Simulation summary

rhombohedral ordered InP<sub>0.5</sub>As<sub>0.5</sub> (R-3m) was studied in PBEsol, where its E<sub>form</sub> equals -0.04 eV per atom.